Calculated properties

monoclinic Fe$_{3}$Pt$_{2}$Ni intermetallic (C2/m) by PBEsol+DMFT => largest paramagnetic-state d-shell local moment at long times 2.581 μB, maximum short-time (τ = 0) d-shell moment 2.803 μB
cubic FeAl$_{2}$ intermetallic (Fd-3m), substitutional Ga on the Al site (Ga$_{\mathrm{Al}}$) (14-fold site), 1 in 16 by PBEsol+DMFT => largest paramagnetic-state d-shell local moment at long times 0.357 μB, maximum short-time (τ = 0) d-shell moment 1.699 μB
Cu3Au-type Ni$_{3}$Sn, substitutional Ta on the Sn site (Ta$_{\mathrm{Sn}}$), 1 in 8 by PBEsol+DMFT => largest paramagnetic-state d-shell local moment at long times 0.061 μB, maximum short-time (τ = 0) d-shell moment 0.993 μB
tetragonal manganese nitride (MnN) (I4/mmm) by PBEsol+DMFT => largest paramagnetic-state d-shell local moment at long times 3.282 μB, maximum short-time (τ = 0) d-shell moment 3.535 μB
triclinic copper manganese gallium selenide (CuMnGaSe$_{3}$) (P1) by PBEsol+DMFT => largest paramagnetic-state d-shell local moment at long times 4.765 μB, maximum short-time (τ = 0) d-shell moment 4.790 μB
tetragonal cobalt nickel silicide (Co$_{2}$Ni$_{3}$Si$_{10}$) (I4/mmm) by PBEsol+DMFT => largest paramagnetic-state d-shell local moment at long times 0.046 μB, maximum short-time (τ = 0) d-shell moment 1.279 μB
monoclinic HfNb$_{2}$Si$_{2}$C$_{5}$ (Cm) by PBEsol+DMFT => largest paramagnetic-state d-shell local moment at long times 0.093 μB, maximum short-time (τ = 0) d-shell moment 1.620 μB
Ir3Co5 (I4/mmm), Fe substituting for Co (next to 8 Co and 4 Ir), 1 in 20 by PBEsol+DMFT => largest paramagnetic-state d-shell local moment at long times 2.365 μB, maximum short-time (τ = 0) d-shell moment 2.697 μB
TiCrIrZn (F-43m), (110) surface, 4.3 Å film by PBEsol+DMFT => largest paramagnetic-state d-shell local moment at long times 3.772 μB, maximum short-time (τ = 0) d-shell moment 3.956 μB
cubic FeRhPdZn intermetallic (F-43m), substitutional Al on the Fe site (Al$_{\mathrm{Fe}}$), 1 in 8 by PBEsol+DMFT => largest paramagnetic-state d-shell local moment at long times 2.886 μB, maximum short-time (τ = 0) d-shell moment 3.009 μB
cubic ZrIrNiAl intermetallic (F-43m), substitutional Tl on the Al site (Tl$_{\mathrm{Al}}$), 1 in 8 by PBEsol+DMFT => largest paramagnetic-state d-shell local moment at long times 0.135 μB, maximum short-time (τ = 0) d-shell moment 1.023 μB
cubic niobium oxide (NbO) (Pm-3m), substitutional C on the O site (C$_{\mathrm{O}}$), 1 in 12 by PBEsol+DMFT => largest paramagnetic-state d-shell local moment at long times 0.089 μB, maximum short-time (τ = 0) d-shell moment 1.614 μB
orthorhombic cesium manganese selenide (Cs$_{2}$MnSe$_{2}$) (Ibam) by PBEsol+DMFT (remark: not the ground state) => largest paramagnetic-state d-shell local moment at long times 4.780 μB, maximum short-time (τ = 0) d-shell moment 4.803 μB
NbMn4P2 (P42/mnm), (100) surface, 16.7 Å film by PBEsol+DMFT => largest paramagnetic-state d-shell local moment at long times 3.360 μB, maximum short-time (τ = 0) d-shell moment 3.565 μB
hexagonal Cr$_{4}$InGeC$_{2}$ (P-6m2) by PBEsol+DMFT => largest paramagnetic-state d-shell local moment at long times 0.485 μB, maximum short-time (τ = 0) d-shell moment 1.998 μB
YFePdSi2 (I-4m2), (100) surface, 5.9 Å film by PBEsol+DMFT => largest paramagnetic-state d-shell local moment at long times 1.493 μB, maximum short-time (τ = 0) d-shell moment 2.123 μB, mass enhancement m*/m 2.397
MgScCrS4 (Imma), Hf substituting for Sc, 1 in 4 by PBEsol+DMFT => largest paramagnetic-state d-shell local moment at long times 3.331 μB, maximum short-time (τ = 0) d-shell moment 3.512 μB
alpha-TiO (C2/m) by PBEsol+DMFT => largest paramagnetic-state d-shell local moment at long times 0.161 μB, maximum short-time (τ = 0) d-shell moment 1.475 μB, mass enhancement m*/m 1.316
monoclinic CoPt$_{4}$Ni$_{3}$ intermetallic (C2/m), neutral antisite Ni on the Pt sublattice (Ni$_{\mathrm{Pt}}$) (next to 6 Ni and 6 Pt), 24-atom cell by PBEsol+DMFT => largest paramagnetic-state d-shell local moment at long times 1.711 μB, maximum short-time (τ = 0) d-shell moment 1.949 μB
cubic MnFe$_{2}$Al intermetallic (Fm-3m), substitutional vanadium on the Mn site, 1 in 8 by PBEsol+DMFT (remark: not the ground state) => largest paramagnetic-state d-shell local moment at long times 2.814 μB, maximum short-time (τ = 0) d-shell moment 3.152 μB
triclinic LiMnPO$_{5}$ (P-1) by PBEsol+DMFT => largest paramagnetic-state d-shell local moment at long times 2.893 μB, maximum short-time (τ = 0) d-shell moment 3.092 μB
monoclinic CrPd$_{2}$Au$_{6}$ intermetallic (C2/m), (100) face, 11.5 Å film by PBEsol+DMFT (remark: not the ground state) => largest paramagnetic-state d-shell local moment at long times 4.442 μB, maximum short-time (τ = 0) d-shell moment 4.509 μB
Hf$_{2}$CoNi$_{6}$ intermetallic, (001)-oriented film, about 12 Å thick (on the ordered crystal's own axes), with Ru for the outermost Ni by PBEsol+DMFT => largest paramagnetic-state d-shell local moment at long times 0.292 μB, maximum short-time (τ = 0) d-shell moment 1.562 μB, mass enhancement m*/m 1.372
tetragonal Pt$_{5}$Au intermetallic (P4/mmm), substitutional Ni on the Pt site (Ni$_{\mathrm{Pt}}$) (site 3 of 3), 20% Ni by PBEsol+DMFT => largest paramagnetic-state d-shell local moment at long times 0.383 μB, maximum short-time (τ = 0) d-shell moment 1.067 μB
Ir3NiSi2 (Pmc21), Ga substituting for Si (next to 9 Ir and 1 Ni), 1 in 8 by PBEsol+DMFT => largest paramagnetic-state d-shell local moment at long times 0.116 μB, maximum short-time (τ = 0) d-shell moment 1.008 μB
A15 V3Sn (Pm-3n), Mo substituting for Sn, 1 in 8 by PBEsol+DMFT => largest paramagnetic-state d-shell local moment at long times 0.388 μB, maximum short-time (τ = 0) d-shell moment 1.964 μB
cubic tantalum cobalt germanide (TaCoGe) (P-43m) by PBEsol+DMFT => largest paramagnetic-state d-shell local moment at long times 0.074 μB, maximum short-time (τ = 0) d-shell moment 1.427 μB, mass enhancement m*/m 1.093
linzhiite (FeSi$_{2}$) by PBEsol+DMFT => largest paramagnetic-state d-shell local moment at long times 0.179 μB, maximum short-time (τ = 0) d-shell moment 1.573 μB
ScFeCo2C (P4/mmm), neutral Co vacancy, 30-atom cell by PBEsol+DMFT => largest paramagnetic-state d-shell local moment at long times 0.780 μB, maximum short-time (τ = 0) d-shell moment 1.870 μB
monoclinic chromium hafnium carbide (Cr$_{2}$Hf$_{2}$C$_{3}$) (C2/m) by PBEsol+DMFT => largest paramagnetic-state d-shell local moment at long times 0.310 μB, maximum short-time (τ = 0) d-shell moment 1.891 μB, mass enhancement m*/m 1.266
cubic manganese carbide (Mn$_{23}$C$_{6}$) (Fm-3m), substitutional O on the C site (O$_{\mathrm{C}}$), 1 in 6 by PBEsol+DMFT => largest paramagnetic-state d-shell local moment at long times 1.067 μB, maximum short-time (τ = 0) d-shell moment 2.310 μB
trigonal potassium chromium sulfide (KCrS$_{2}$) (P-3m1), (11-20) face, 5.4 Å film by PBEsol+DMFT => largest paramagnetic-state d-shell local moment at long times 3.113 μB, maximum short-time (τ = 0) d-shell moment 3.328 μB